DFT results

a-InGaZnO₄ obtained at a quenching rate of 270 K ps⁻¹, Ga atom (bonded to 4 O at 1.81 to 1.86 Å), defect-free, quenched sample 6; DFT-r2SCAN (remark: such values missed their lab check; a learned potential made the glass); gallium-71 quadrupolar coupling C_Q 15.3 MHz; EFG asymmetry parameter η 0.36